First-principles data

the gas-phase dissociation Sn(SiCl3)Cl3 → SnCl3 + SiCl3 by B2GP-PLYP-D3(BJ)//ωB97X-D3(BJ) (remark: not checked against measurements) -> bond dissociation energy at 0 K 2.66 eV